DFT results

r2SCAN-D4//ωB97X-D3(BJ) predicts that gaseous MoF2⁻ (sextet, anion of: molybdenum difluoride) (remark: the doublet is spin-contaminated, so the true gap may differ much; a ground state's spin is unsure) has a ΔE_elec (doublet − sextet) of 0.77 eV.